DFT results

[HSE06-D3(BJ)//r²SCAN+rVV10] α-cristobalite SiO2(101) with 4.9 single silanols per nm², reaction O-H* + RuCp2 → O-Ru(C5H5)* + CpH (first ligand exchange), 1.63 nm² cell (remark: not checked against measurements): adsorption energy before reaction (negative if bound) = -0.89 eV, reaction energy (from the separated reactants to the separated products) = 2.22 eV, reaction energy (from the separated reactants to the separated products, at the best site found) = 1.97 eV, reaction energy (from the separated reactants to the adsorbed products, before desorption) = 0.58 eV, desorption energy of the gaseous product = 1.64 eV
[RPBE//r²SCAN+rVV10] (111) surface of silicon with every outermost atom terminated by a single fluorine atom, etch step (*Si)3SiF + HCl(g) → (*Si)2SiClF + *SiH (HCl breaking the Si-Si back bond), in-plane cell area of 1.15 nm² (remark: not checked against measurements): adsorption energy before reaction (negative if bound) = 0.09 eV, reaction energy (from the separated reactants to the product) = 0.59 eV
[ωB97M-V//r²SCAN+rVV10 with a CCSD(T) cluster correction] H-passivated 4H-SiC(000-1), reaction SiHCl(g) + H* → SiH2Cl* (insertion in a surface bond) at a surface C atom, surface supercell of 0.98 nm² (remark: not checked against measurements): adsorption energy before reaction (negative if bound) = -0.32 eV, reaction energy (from the separated reactants to the product) = -2.55 eV
[rev-vdW-DF2//r²SCAN+rVV10] Si0.5Ge0.5(100) (2×1) reconstruction with one H on each atom of the dimers, etch step (*Ge)2(*SiH)GeH + CF3(g) → (*Ge)2(*SiH)Ge• + CHF3(g) (CF3• taking H), cell area 1.22 nm² (remark: not checked against measurements; one random arrangement of the alloy): adsorption energy before reaction (negative if bound) = -0.14 eV, reaction energy (from the separated reactants to the separated products) = -1.59 eV, reaction energy (from the separated reactants to the adsorbed products, before desorption) = -1.73 eV, desorption energy of the gaseous product = 0.15 eV